Within r2SCAN, Ca₂Au₄InGe₃ (space group P4̄m2, No. 115) is found to have a real part of the dielectric function at 633 nm of -4.0 and an imaginary part of the dielectric constant at a wavelength of 633 nm of 11.
Within r²SCAN+U, Ba₂Mn(HPO₄)₂(H₂PO₄)₂ (space group P2₁/c, No. 14) is found to have a V_zz at the Ba nucleus of -7.03 ×10²¹ V/m², an EFG asymmetry parameter η at the Ba site of 0.90, an absolute value of the nuclear quadrupole coupling constant of barium of 40.1 MHz, a highest nuclear quadrupole resonance frequency of barium of 22.6 MHz, a V_zz at the Mn nucleus of -2.56 ×10²¹ V/m² and an EFG asymmetry parameter η at the Mn site of 0.23.
GdLu(PO₄)₂ (space group I4̄m2, No. 119) was studied in r2SCAN, where its energy above the ground-state hull equals 8 meV/atom, its atomization energy per atom equals 6.40 eV atom⁻¹ and its mass per unit volume equals 6.05 g/cm^3.
Within r2SCAN, MgCuAu4Al2 (space group R-3m) is found to have a 3d-projected local density of states at the Fermi level per eV per copper atom of 0.094, a 5d-projected local density of states at the Fermi level per eV per gold atom of 0.068 and a 3p-projected local density of states at the Fermi level per eV per aluminum atom of 0.35.
Within r²SCAN+rVV10 shifted to the HSE06 gap, K₃AlSb₂ (space group Ibam, No. 72) is found to have a n(0) of 2.61, an ion-clamped dielectric constant of 6.82, an index of refraction at 589 nm of 3.22, a Δn (long-wavelength limit) of 0.153, a Δn(589 nm) of 0.268 and a direct absorption edge (α = 1 μm⁻¹) of 1.83 eV.
SrNiSn₂ (space group R3̄m, No. 166) was studied in r2SCAN, where its D(E_F) equals 0.35 per eV per atom.
Within r2SCAN, EuNiSi₂ (space group Cmcm, No. 63) is found to have a ⟨V_Bader⟩(Eu) of 17.8 Å^3, a ⟨V_Bader⟩(Ni) of 14.9 Å^3 and a ⟨V_Bader⟩(Si) of 17.9 Å^3.
Within r²SCAN+rVV10, LaMg₅Sb₄ (space group P3̄m1, No. 164) is found to have an average partial charge on lanthanum by Bader partitioning of 1.47 e, an average partial charge on magnesium by Bader partitioning of 1.56 e and an average partial charge on antimony by Bader partitioning of -2.31 e.
Within r²SCAN+U+rVV10, CsTl₂MnBr₆ (space group P2₁/c, No. 14) is found to have an average spin moment m_s per Mn site including the moments it induces of 4 μB.
Within r2SCAN, YMgRh₄ (space group F4̄3m, No. 216) is found to have a modulus of rigidity (G) of 65.9 GPa, a modulus of elasticity of 175 GPa, a transverse contraction ratio of 0.33, a mass per unit volume of 8.67 g/cm^3, a bulk modulus of elasticity of 167 GPa and a universal anisotropic index of 0.35.
Within HSE06, LiCuPu₂O₈ (space group Cmmm, No. 65) is found to have a calculated direct gap E_g^dir of 0.47 eV.
Within r2SCAN, KPrPdO3 (space group C2/m) is found to have a ratio of bulk to shear moduli (K/G) of 1.78, a longitudinal acoustic velocity of 4.92 km/s, a transverse speed of sound of 2.79 km/s, a Debye-averaged speed of sound of 3.10 km/s, a θ_D of 368 K and a minimum lattice thermal conductivity of 0.93 W/m-K.
K₃VF₆ (space group C2/m, No. 12) was studied in r²SCAN+U, where its VBM offset between the two spin channels equals 3.60 eV and its energy separation between the spin-up and spin-down conduction band minima equals 1.25 eV.
C₁₄H₁₇FO₄ (space group P1̄, No. 2) was studied in r²SCAN+rVV10, where its hole mass 14° off the a-axis equals 35 m_0.
(NH₃OH)₂TiF₆·2H₂O (space group P2₁/c, No. 14) was studied in r²SCAN+U+rVV10 shifted to the HSE06 gap, where its refractive index at 589 nm normal to the bc plane equals 1.50, its refractive index for 589 nm light polarised parallel to the b-axis equals 1.52 and its n (E ∥ c, λ = 589 nm) equals 1.55.
Within r2SCAN, Ag5PdSe5 (space group C2/m) is found to have an electron occupation of the 4d subshell per silver atom of 9.8, a band center ε_4d − E_F of occupied Ag states of -4.19 eV, an electron occupation of the 4d subshell per palladium atom of 8.9, a band center ε_4d − E_F of occupied Pd states of -3.31 eV, an electron occupation of the 4p subshell per selenium atom of 4.6 and a band center ε_4p − E_F of occupied Se states of -3.30 eV.
Zr₅CuZn₄ (space group P4/mmm, No. 123) was studied in r2SCAN, where its modulus of rigidity (G) equals 40.3 GPa, its modulus of elasticity equals 108 GPa, its transverse contraction ratio equals 0.34, its mass per unit volume equals 7.16 g/cm^3, its bulk modulus of elasticity equals 116 GPa and its universal anisotropic index equals 1.3.
Within r²SCAN+rVV10, BaP₃ (space group C2/m, No. 12) is found to have an average partial charge on barium by Bader partitioning of 1.39 e and an average partial charge on phosphorus by Bader partitioning of -0.46 e.
PbInSe2Br (space group P21/m) was studied in r2SCAN, where its r²SCAN bandgap excluding SOC equals 1.41 eV.
Within r2SCAN, Y₄Pd₃Zn (space group Pmm2, No. 25) is found to have a Pd–Zn nearest-neighbor distance of 2.78 Å and an Y–Pd nearest-neighbor distance of 2.88 Å.
Within r2SCAN, Ba2Au4AlSn3 (space group P-4m2) is found to have a ρλ figure of merit along the worst transport axis of 25.5 ×10⁻¹⁶ Ω m².
Within r²SCAN+rVV10, AgSn₃Se₆ (space group R3, No. 146) is found to have an ε_2^inter(3 eV) of 8.1 and an ε_2^inter(5 eV) of 12.
Within HSE06, ordered Sr₀.₇₅Ca₀.₂₅FeO₃ (space group P4/mmm, No. 123) is found to have a calculated E_g of 0.00 eV.
Within r²SCAN+U, SrMnGe2O6 (space group C2/c) is found to have an average spin moment m_s per Mn site including the moments it induces of 5 μB.
Within r2SCAN, Ca3Ag7Al2 (space group R-3m) is found to have a ρλ figure of merit along the worst transport axis of 20.6 ×10⁻¹⁶ Ω m².
Within HSE06, Pu₂ClF₆ (space group Immm, No. 71) is found to have a calculated E_g of 0.28 eV.
CuMnFeO₄ (space group P4₁22, No. 91) was studied in r²SCAN+U, where its ratio of bulk to shear moduli (K/G) equals 2.67, its longitudinal acoustic velocity equals 6.85 km/s, its transverse speed of sound equals 3.42 km/s, its Debye-averaged speed of sound equals 3.84 km/s, its θ_D equals 523 K and its minimum lattice thermal conductivity equals 1.6 W/m-K.
RhSeF (space group C2/m) was studied in r²SCAN+rVV10, where its ΔH_f equals -1.11 eV atom⁻¹.
Within r²SCAN+rVV10, C₆H₂₄F₆N₂O₂Sn (space group C2/m, No. 12) is found to have an electron occupation of the 2p subshell per fluorine atom of 5.6 and a centroid of the occupied F 2p PDOS (E_VBM = 0) of -2.03 eV.
CsSrCuF₆ (space group Imma, No. 74) was studied in r2SCAN, where its calculated E_g equals 1.44 eV.
ordered YTe₀.₂₅Se₀.₇₅ (space group P6₃/mmc, No. 194) was studied in r²SCAN+rVV10, where its real part of the dielectric function at 633 nm equals -7.7 and its imaginary part of the dielectric constant at a wavelength of 633 nm equals 4.3.
BaCeCuTeS₂ (space group Cmcm, No. 63) was studied in r²SCAN+rVV10, where its absolute value of the nuclear quadrupole coupling constant of sulfur equals 8.31 MHz and its highest nuclear quadrupole resonance frequency of sulfur equals 4.17 MHz.